Formula  Symmetry  System  Functional  Remark  Result
Pt2Si  I4/mmm  Co substituting for Pt, 1 in 16  rev-vdW-DF2  doubtful: the cell's symmetry or starting geometry may have kept it from a lower structure  D(E) averaged from about 0.4 eV below to about 0.4 eV above EF 0.422 states/eV per atom
HfFe5B2  Immm  Cl substituting for B, 25% Cl  r²SCAN  -  D(E) averaged from about 0.4 eV below to about 0.4 eV above EF 0.501 states/eV per atom; DOS spin polarization near EF -10.97 %; net spin magnetic moment per cell 24.27 μ_B; maximum local spin moment 2.737 μ_B
Ca2La4As3N2  I4/mmm  neutral O interstitial, 33-atom cell, from the pure elements  r²SCAN  -  formation energy E_f -3.35 eV
RhAg3Zn4 intermetallic  P4/mmm  point defect Zn_Rh×, 32-site supercell  r²SCAN  -  D(E) averaged from about 0.4 eV below to about 0.4 eV above EF 0.261 states/eV per atom
thortveitite-type Ca2As2O7  -  point defect Ge_As, site fraction 1/6  HSE  -  lattice parameter a 6.994 Å; unit-cell edge length b 9.478 Å; cell parameter along the c axis 4.934 Å; average distance from the dopant site to its 4 nearest neighbors 1.757 Å; relative variation of the volume per atom 0.611 %
Nb4Cr2RuPd intermetallic  Pm  -  r²SCAN  -  total magnetic moment per atom 0.38 μB per atom
lanthanum scandium indium oxide (La2ScInO6)  P21/c  point defect Pb_In, site fraction 1/4  MACE-MPA-0 (machine-learned potential)  -  substitution energy 2.45 eV
niobium tin selenide (Nb6SnSe8)  P-3  -  r²SCAN  doubtful: the average over energy may be far from the value at the Fermi level itself, and can even change the other way  D(E) averaged from about 0.4 eV below to about 0.4 eV above EF 0.276 states/eV per atom
La4Pd2Ag5 intermetallic  P2/m  (100) facet, thickness t = 22.1 Å  r²SCAN  -  D(E) averaged from about 0.2 eV below to about 0.2 eV above EF 0.703 states/eV per atom
YRh2GaSi  P4/nmm  (100) surface, 6.1 Å film  BEEF-vdW  -  D(E) averaged from about 0.2 eV below to about 0.2 eV above EF 0.468 states/eV per atom
Ba3 Bi2 Cl3 Sb1 Sr3  Cm  -  HISS  -  atomic volume 38.6 Å³ per atom
Ba1 Se1 Te1  Imm2  -  GGA-PBEsol  doubtful: it relaxed to a cell whose proportions differ from the given one's by over 8%  D(E) averaged from about 0.4 eV below to about 0.4 eV above EF 0.157 states/eV per atom
VCr intermetallic  Imma  (110) facet, thickness t = 5.8 Å  OFR2  -  work function φ 3.94 eV
mercury phosphide (HgP2)  Cm  point defect As_P (site 2 of 2), site fraction 1/24  r2SCAN+D3(BJ)  -  lattice parameter a 5.664 Å; unit-cell edge length b 3.272 Å; cell parameter along the c axis 7.621 Å; average distance from the dopant site to its 3 nearest neighbors 2.364 Å; relative variation of the volume per atom 0.749 %
As1 S2 Tl1  P-1  two-dimensional (2D) nanosheet, layer count 2  SG4  -  hole conductivity effective mass (directional harmonic mean) 0.821 m0
Ag3Zn3Ga2 intermetallic  C2/m  (010) facet, thickness t = 5.1 Å  GGA-PBEsol  -  work function φ 4.20 eV
cobalt palladium silicide (CoPdSi)  P4/nmm  (100) facet, thickness t = 10.5 Å  BEEF-vdW  -  total magnetic moment per atom 0.11 μB per atom
aluminum germanide (Al6Ge5)  R-3c  point defect Pb_Ge (6-fold site), site fraction 1/20  r²SCAN  -  lattice parameter a 11.50 Å; cell parameter along the c axis 11.71 Å; average distance from the dopant site to its 6 nearest neighbors 2.782 Å; relative variation of the volume per atom 1.562 %
Ta2WSe2Te4  P3m1  -  rev-vdW-DF2  -  D(E) averaged from about 0.4 eV below to about 0.4 eV above EF 0.578 states/eV per atom
lanarkite (Pb2SO5)  -  -  r²SCAN  -  me* 0.59 m0
P1 S1 U1  P4/nmm  point defect As_S, site fraction 1/8  optB88-vdW+SOC  -  D(E) averaged from about 0.4 eV below to about 0.4 eV above EF 1.406 states/eV per atom; net spin magnetic moment per cell 10.31 μ_B; maximum local spin moment 1.325 μ_B; maximum absolute m_orb over all atomic sites 1.709 μ_B
ScInAl intermetallic  -  (11-20)-oriented slab, t ≈ 14 Å, outermost Al atoms replaced with Cd  HISS  -  calculated Eg 0.00 eV
zirconium tin carbide (Zr5Sn3C)  P63/mcm  point defect V_Zr× (8-fold site), vs. pure elements, 36 atoms/cell  SOGGA11  doubtful: it includes the strain energy of another functional's geometry  formation energy E_f 1.48 eV
cubic K2GeF6 (110)  -  thickness t = 8.7 Å  GGA-PBEsol  -  ionization potential 8.61 eV
lithium strontium tin selenide (Li2SrSnSe4)  I-42m  -  HSE  -  calculated Eg 2.64 eV
Zr2Ni3Sn2 intermetallic  R3m  (11-20) facet, thickness t = 6.5 Å  HSE  -  work function φ 4.11 eV
ZrIrSn  P-62c  Mn substituting for Ir (10-fold site), 1 in 12  HSE  -  D(E) averaged from about 0.4 eV below to about 0.4 eV above EF 0.286 states/eV per atom
zirconium titanium tin silicide (ZrTi6SnSi3)  R3m  -  r²SCAN  -  ΔHf -0.61 eV atom⁻¹
lithium uranium nitride (Li2UN2)  P-3m1  (11-20) facet, thickness t = 6.9 Å  GGA-PBEsol  -  mean nearest-neighbor separation 2.044 Å; film thickness (nucleus to nucleus) 5.293 Å; minimum interatomic distance 1.966 Å
Sn2ZrF8  C2/m  sheet, 2 layers  DFT-LDA  -  CBM depth below vacuum 2.68 eV
hafnium oxide (Hf4O)  -  (010)-oriented slab, around 14 Å in thickness  rev-vdW-DF2  -  D(E) averaged from about 0.2 eV below to about 0.2 eV above EF 0.828 states/eV per atom
lanthanum cobalt germanide (LaCoGe2)  Cmcm  (001) facet, thickness t = 8.4 Å  r²SCAN  -  surface energy per unit area 1.21 J/m2